First-principles data

We ran DFT (LDA) on Cs$_2$CdS$_2$O$_6$ in R$\bar{3}$m (remark: doubtful: it includes the strain energy of another functional's geometry) and found that its formation energy is -1.8 eV/atom.